Crystal & Space group & Case & Theory & Result \\
\hline
GaBP2 & No. 156 & (0001) plane strained biaxially by +2%, remaining dimensions unchanged & PBEsol & strain energy per atom 9.453 meV atom⁻¹; ⟨σ∥⟩ (tension positive) 4.994 GPa \\
indium(III) phosphide (InP) & - & under uniaxial strain of -2.25% in the [001] direction, other dimensions fixed & Vashishta (force field) & strain energy per atom 4.174 meV atom⁻¹; uniaxial stress (tension positive) -2.381 GPa \\
ordered Sc0.5In0.5N & No. 115 & (001) plane strained biaxially by +1%, remaining dimensions unchanged & PET-MAD-S 1.6 (machine-learned potential) & strain energy per atom 2.694 meV atom⁻¹; ⟨σ∥⟩ (tension positive) 2.798 GPa \\
wurtzite silicon carbide & - & (11-20) plane strained biaxially by +1.6% & MACE-MPA-0 (machine-learned potential) & strain energy per atom 8.769 meV atom⁻¹; ⟨σ∥⟩ (tension positive) 8.116 GPa \\